Calculated properties

ZrPt3SeS7, two-dimensional crystal / GGA-PBEsol (remark: doubtful: it includes the strain energy of another functional's geometry) / enthalpy of mixing from the two-dimensional end members Pt4SeS7 and Zr4SeS7 of the same structure type 55.71 meV/atom
Zr3PtSeS7, two-dimensional crystal / PET-OMat-S+D3(BJ) (machine-learned potential) (remark: doubtful: the cell and its end members may not have kept one structure) / enthalpy of mixing from the two-dimensional end members Pt4SeS7 and Zr4SeS7 of the same structure type 70.07 meV/atom
Zr2Pt2SeS7, two-dimensional crystal / PET-OMat-S+D3(BJ) (machine-learned potential) (remark: doubtful: the cell and its end members may not have kept one structure) / enthalpy of mixing from the two-dimensional end members Pt4SeS7 and Zr4SeS7 of the same structure type 63.09 meV/atom